Simulation summary

amorphous Ga2O3, Ga atom (neighbours O at 1.83, 1.89, 1.91 and 1.96 Å; nearest metal Ga at 3.00 Å; 1.88 Å from the defect) at an O vacancy (charge +1; the missing O was bonded to 3 Ga; nearest metals Ga at 1.6 Å, Ga at 1.9 Å, Ga at 2.3 Å, Ga at 3.0 Å and Ga at 3.7 Å)
functional: LAK on r²SCAN geometries
remark: a learned potential made the glass; this form is never the stable one in HSE06
atomic s spin population ρ_s in the PAW sphere: 0.017 electrons
p-orbital spin population in the atom's PAW sphere: 0.021 electrons
d component of the site-projected spin magnetisation (PAW sphere): 0.011 electrons

gaseous BMe2Cl, name: chlorodimethylborane
functional: binary-encounter-Bethe (BEB) theory on Hartree-Fock orbitals with an ωB97M-V threshold
remark: not checked against measurements
electron collisional ionisation rate coefficient in a Maxwellian plasma with kT_e = 2 eV: 1.5e-16 m³/s
electron collisional ionisation rate coefficient in a Maxwellian plasma with kT_e = 3 eV: 1.5e-15 m³/s
electron collisional ionisation rate coefficient in a Maxwellian plasma with kT_e = 5 eV: 1.2e-14 m³/s
electron collisional ionisation rate coefficient in a Maxwellian plasma with kT_e = 10 eV: 6.9e-14 m³/s

Cl on O's site in amorphous InGaZnO4 of low density (5.24 g/cm³), at an O site originally bonded to Ga at 1.82 Å, Zn at 1.90 Å, In at 2.11 Å, Fermi level at the conduction band minimum, against ½Cl2 and ½O2
functional: r2SCAN
remark: a learned potential made the glass; not checked against measurements; one site in one model; in a larger cell the conduction band may take its electrons; the ion has left its site, so it's more like an interstitial near a neutral vacancy
E_f (q = -1): 2.11 eV

(2×1)-reconstructed Si(100) carrying one H on every dimer atom, etch step (*Si)2SiCl2 + HCl(g) → (*Si)SiCl3 + *SiH (HCl breaking the Si-Si back bond; once the site has reacted with 1 HCl), 1.18 nm² surface cell
functional: RPBE//r²SCAN+rVV10
remark: not checked against measurements
E_ads of the reactant prior to reaction (more negative = stronger binding): 0.01 eV
minimum ΔE_rxn over the sites sampled (separated reactants → product): -0.16 eV